Calculated properties

Formula  System  Theory  Remark  Result
α-cristobalite SiO2(101) with 4.9 single silanols per nm²  reaction O-Si(SiCl3)Cl2* + NH3 → O-SiCl2(NH2)* + SiHCl3 (co-reactant's ligand exchange; following O-H* + Si2Cl6 → O-Si(SiCl3)Cl2* + HCl; the grafted Si is bonded to one O of the surface; SiCl3 = trichlorosilyl), 1.63 nm² cell  transition-state theory on HSE06-D3(BJ)//r2SCAN+rVV10 with a CCSD(T) cluster correction  r2SCAN+rVV10 missed its lab check on barriers  log10(r/s⁻¹) per free site from the gas at 1 Torr and 100 °C -7.8; log10(r/s⁻¹) per free site from the gas at 1 Torr and 200 °C -6.0; log10(r/s⁻¹) per free site from the gas at 1 Torr and 300 °C -4.7; log10(r/s⁻¹) per free site from the gas at 1 Torr and 400 °C -3.8; log10(k/s⁻¹) from the adsorbed state at 100 °C -2.6; log10(k/s⁻¹) from the adsorbed state at 200 °C 0.6
loss of CO from adsorbed Rh(acac)(CO)₂, giving Rh(acac)(CO)* and CO*, on Rh(100)  acac: acetylacetonate  harmonic transition-state theory on RPBE//rev-vdW-DF2  -  200 °C forward rate constant, log10(k/s⁻¹) 10.8; 300 °C forward rate constant, log10(k/s⁻¹) 11.2; 400 °C forward rate constant, log10(k/s⁻¹) 11.4; log₁₀(k_−1/s⁻¹), reverse step, per site with θ = 1 for each reacting adsorbate, T = 300 °C 8.7; log₁₀ of the surface reaction probability per collision from the gas phase at 300 °C 0.0